Calculated properties

| Formula | Case | Functional | Result |
|---|---|---|---|
| an isolated pair of neutral Ti and Ga atoms | lowest electronic state found, spin-unrestricted | scalar-relativistic r²SCAN | expectation value of the S² operator with the atoms 0.6 Å apart 3.77; expectation value of the S² operator with the atoms 0.7 Å apart 3.77; expectation value of the S² operator with the atoms 0.8 Å apart 3.77; expectation value of the S² operator with the atoms 0.9 Å apart 3.77; expectation value of the S² operator with the atoms 1 Å apart 3.78; expectation value of the S² operator with the atoms 1.1 Å apart 0.77 |
| neutral Be atom interacting with a neutral Cl atom in vacuum | spin treatment: unrestricted, state: lowest found | scalar-relativistic r²SCAN | expectation value of the S² operator with the atoms 0.3 Å apart 0.75; expectation value of the S² operator with the atoms 0.35 Å apart 0.75; expectation value of the S² operator with the atoms 0.4 Å apart 0.75; expectation value of the S² operator with the atoms 0.45 Å apart 0.75; expectation value of the S² operator with the atoms 0.5 Å apart 0.75; expectation value of the S² operator with the atoms 0.6 Å apart 0.75 |
| neutral Li atom interacting with a neutral Nb atom in vacuum | spin treatment: unrestricted, state: lowest found | scalar-relativistic r²SCAN | expectation value of the S² operator with the atoms 0.35 Å apart 2.00; expectation value of the S² operator with the atoms 0.4 Å apart 2.00; expectation value of the S² operator with the atoms 0.45 Å apart 2.00; expectation value of the S² operator with the atoms 0.5 Å apart 2.00; expectation value of the S² operator with the atoms 0.6 Å apart 0.00; expectation value of the S² operator with the atoms 0.7 Å apart 0.00 |
| an isolated pair of neutral Co and In atoms | lowest electronic state found, spin-unrestricted | scalar-relativistic r²SCAN | expectation value of the S² operator with the atoms 0.3 Å apart 1.00; expectation value of the S² operator with the atoms 0.35 Å apart 2.01; expectation value of the S² operator with the atoms 0.4 Å apart 2.07; expectation value of the S² operator with the atoms 0.45 Å apart 2.56; expectation value of the S² operator with the atoms 0.5 Å apart 0.00; expectation value of the S² operator with the atoms 0.6 Å apart 0.00 |
| neutral Sr atom interacting with a neutral Cd atom in vacuum | spin treatment: unrestricted, state: lowest found | scalar-relativistic r²SCAN | expectation value of the S² operator with the atoms 1.3 Å apart 2.02; expectation value of the S² operator with the atoms 1.4 Å apart 2.01; expectation value of the S² operator with the atoms 1.5 Å apart 2.01; expectation value of the S² operator with the atoms 1.6 Å apart 2.01; expectation value of the S² operator with the atoms 1.8 Å apart 2.01; expectation value of the S² operator with the atoms 2 Å apart 2.01 |
| an isolated pair of neutral Zr and Sb atoms | lowest electronic state found, spin-unrestricted | scalar-relativistic r²SCAN | expectation value of the S² operator with the atoms 0.35 Å apart 3.76; expectation value of the S² operator with the atoms 0.4 Å apart 0.75; expectation value of the S² operator with the atoms 0.45 Å apart 0.77; expectation value of the S² operator with the atoms 0.5 Å apart 8.77; expectation value of the S² operator with the atoms 0.6 Å apart 0.78; expectation value of the S² operator with the atoms 0.7 Å apart 0.75 |
| neutral Co atom interacting with a neutral Hf atom in vacuum | spin treatment: unrestricted, state: lowest found | scalar-relativistic r²SCAN | expectation value of the S² operator with the atoms 1.3 Å apart 0.76; expectation value of the S² operator with the atoms 1.4 Å apart 0.76; expectation value of the S² operator with the atoms 1.5 Å apart 0.76; expectation value of the S² operator with the atoms 1.6 Å apart 0.76; expectation value of the S² operator with the atoms 1.8 Å apart 0.77; expectation value of the S² operator with the atoms 2 Å apart 0.98 |
| neutral F atom interacting with a neutral Sc atom in vacuum | spin treatment: unrestricted, state: lowest found | scalar-relativistic r²SCAN | expectation value of the S² operator with the atoms 0.9 Å apart 2.00; expectation value of the S² operator with the atoms 1 Å apart 2.00; expectation value of the S² operator with the atoms 1.1 Å apart 0.00; expectation value of the S² operator with the atoms 1.2 Å apart 0.00; expectation value of the S² operator with the atoms 1.3 Å apart 0.00; expectation value of the S² operator with the atoms 1.4 Å apart 0.00 |
| neutral V atom interacting with a neutral Tc atom in vacuum | spin treatment: unrestricted, state: lowest found | scalar-relativistic r²SCAN | expectation value of the S² operator with the atoms 0.25 Å apart 0.00; expectation value of the S² operator with the atoms 0.3 Å apart 2.04; expectation value of the S² operator with the atoms 0.35 Å apart 2.01; expectation value of the S² operator with the atoms 0.4 Å apart 2.01; expectation value of the S² operator with the atoms 0.45 Å apart 1.01; expectation value of the S² operator with the atoms 0.5 Å apart 1.01 |
| free pair of neutral bromine atoms | spin treatment: unrestricted, state: lowest found | scalar-relativistic r²SCAN | expectation value of the S² operator with the atoms 0.3 Å apart 2.00; expectation value of the S² operator with the atoms 0.35 Å apart 2.00; expectation value of the S² operator with the atoms 0.4 Å apart 1.01; expectation value of the S² operator with the atoms 0.45 Å apart 2.01; expectation value of the S² operator with the atoms 0.5 Å apart 2.01; expectation value of the S² operator with the atoms 0.6 Å apart 6.01 |
| neutral Na atom interacting with a neutral Sb atom in vacuum | spin treatment: unrestricted, state: lowest found | scalar-relativistic r²SCAN | expectation value of the S² operator with the atoms 1.1 Å apart 0.00; expectation value of the S² operator with the atoms 1.2 Å apart 0.00; expectation value of the S² operator with the atoms 1.3 Å apart 0.00; expectation value of the S² operator with the atoms 1.4 Å apart 0.00; expectation value of the S² operator with the atoms 1.5 Å apart 0.00; expectation value of the S² operator with the atoms 1.6 Å apart 2.01 |
| neutral Rh atom interacting with a neutral Os atom in vacuum | spin treatment: unrestricted, state: lowest found | scalar-relativistic r²SCAN | expectation value of the S² operator with the atoms 0.4 Å apart 3.98; expectation value of the S² operator with the atoms 0.45 Å apart 3.76; expectation value of the S² operator with the atoms 0.5 Å apart 3.76; expectation value of the S² operator with the atoms 0.6 Å apart 8.75; expectation value of the S² operator with the atoms 0.7 Å apart 8.75; expectation value of the S² operator with the atoms 0.8 Å apart 4.00 |